We ran DFT (PBEsol) on the band of the C-C stretch of CH2 bonded to C and Si (mixed with the C-C stretch of CH3 bonded to C; rock of CH3 bonded to C; one mode per cell) at the reacting site after the step O-H* + Si(nPr)(OMe)3 → O-Si(nPr)(OMe)2* + MeOH on amorphous SiO$_2$ with 4.1 OH/nm² (A$_{cell}$ = 1.5 nm²) (remark: not checked against measurements; one small patch, and a learned potential made the glass; another conformer than in r2SCAN+rVV10; the product may have lower forms; rough, from few k-points) and found that its in-plane infrared intensity I$_x$ + I$_y$ per cell is 4.9 km/mol.
When substitutional Zr on the Ta site at the 1/2⟨111⟩ screw dislocation in tantalum metal [Im$\bar{3}$m, No. 229] (1/2⟨111⟩ dislocation, line along ⟨111⟩, one defect every 8.5 Å along the dislocation) is calculated with DFT (PBEsol) (remark: the same calculation in r2SCAN missed its lab check), the binding energy to the dislocation (positive = attractive) is 0.24 eV.
When a Si vacancy near the interface of SiO2 on relaxed Si0.75Ge0.25(001) (7.9 Å into the Si0.75Ge0.25 from interface 1, at a site bonded to 1 Ge + 3 Si) is calculated with HSE06 hybrid DFT (remark: one site in one model; the defect moves or rebonds away from this site; this method missed its lab check), the effective correlation energy U (negative for negative-U behavior), charge state 0 is 0.47 eV and the effective correlation energy U (negative for negative-U behavior), charge state -1 is 0.29 eV.
We ran PBEsol on HSE06 geometries on La on Hf's site next to Ta on Hf's site in monoclinic HfO2 [P21/c] (charge +1, spin 1/2, about C1 symmetry, nucleus: Hf with 7 O at 2.00 to 2.42 Å, 2.09 Å from the atom with the most spin) (remark: the isotropic part lacks core polarization) and found that its isotropic hyperfine coupling constant of ¹⁷⁷Hf is -16.0 MHz and its ¹⁷⁷Hf anisotropic hyperfine parameter b (A∥ = a + 2b) is -0.95 MHz.
When SiH$_3$SiHSiH$_3$ on Si-terminated tetragonal WSi$_2$(112) with 6.4 preadsorbed Br atoms per nm² (lateral cell area: 1.24 nm²) is calculated with RPBE//rev-vdW-DF2 (remark: the same calculation in rev-vdW-DF2 missed its lab check on clean surfaces; the surface itself rearranges; the layer rearranges into a higher form than its reference, and a lower one may exist; the layer has a lower arrangement that the search missed), the E$_{form}$ using SiH$_4$ gas and H$_2$ gas as references is 1.20 eV and the change in adsorption energy relative to the clean surface (positive = weaker binding) is 1.51 eV.
We ran r2SCAN meta-GGA on a B–Si defect pair (B$_{Si}$–Si$_{i}$) in diamond cubic elemental silicon (spin-polarized, total moment 0 μB at charge state +1 and 1 μB at charge state 0) (remark: one charge is never the lowest (negative U); such barriers missed their lab check, and real ones can be far lower) and found that its classical barrier for hole capture at charge state 0 (configuration-coordinate diagram) is 0.00 eV.
When an O atom (bonded to 2 In and 2 Zn; 3.45 Å from the defect) at an O vacancy (charge +2; the missing O was bonded to 2 In and 2 Zn; nearest metals In at 2.2 Å, Zn at 2.5 Å, Zn at 2.5 Å, Zn at 2.9 Å and Zn at 3.2 Å) in amorphous phase of In-Ga-Zn-O with 5:1:6 cation stoichiometry is calculated with LAK on r²SCAN geometries (remark: such values missed their lab check; a learned potential made the glass; includes a lasting rearrangement of the glass), the ¹⁷O quadrupole coupling constant (C_Q) is 1.81 MHz.
When Pd at the Mg position in B1 magnesia (charge +1, spin 1/2, about D4h symmetry, nucleus: Mg with 6 O at 2.05 to 2.11 Å, 4.26 Å from the atom with the most spin, mean of 2 alike) is calculated with PBEsol on HSE06 geometries (remark: the isotropic part lacks core polarization), the isotropic part of the ²⁵Mg hyperfine tensor is -4.77 MHz and the anisotropic ²⁵Mg hyperfine coupling constant b (A∥ = a + 2b) is -0.57 MHz.
When the pair of off-center substitutional N atoms on Ni sites in nickel monosilicide [Pnma, No. 62] (MnP-type structure, 96-site supercell) is calculated with r2SCAN meta-GGA (remark: the two sharing one site, which wasn't tried, may be lower), the pair separation r(N–N) for the most stable structure identified is 2.60 Å.
We ran PBEsol on HSE06 geometries on a substitutional Zn atom in carbon [Fd$\bar{3}$m, No. 227] (charge -1, spin 1/2, about C3v symmetry, nucleus: Zn with 4 C at 1.78 to 1.85 Å, part of the defect, 1.85 Å from the atom with the most spin) (remark: a mean over unlike nuclei or directions; the isotropic part lacks core polarization) and found that its ⁶⁷Zn isotropic hyperfine interaction A$_{iso}$ is -2.52 MHz and its Zn-67 anisotropic HFCC A$_{dip}$ (A∥ = A$_{iso}$ + 2A_dip) is 26.0 MHz.
When Sr at the Ga position in Al1 Ga1 Sb2 [P$\bar{4}$m2, No. 115] (ordered alloy) is calculated with r²SCAN+rVV10, the Sr–Sb nearest-neighbour bond length for charge 0 is 3.06 Å, the Sr displacement from the ideal lattice site, charge state 0 is 0.95 Å, the Sr–Sb nearest-neighbour bond length for charge -1 is 3.11 Å and the Sr displacement from the ideal lattice site, charge state -1 is 1.06 Å.
We ran HSE06 hybrid DFT on P on Si's site with added H near the interface of SiO2 on Si(001) (2.7 Å into the Si from interface 1) (remark: one site in one model; one charge is only metastable; includes a wider rearrangement of the stack; its depth differs with its charge; this method missed its lab check) and found that its Fermi energy relative to the Si VBM at which charge states +2 and 0 are equally stable is -0.58 eV and its Fermi energy relative to the Si VBM at which charge states +1 and 0 are equally stable is -1.50 eV.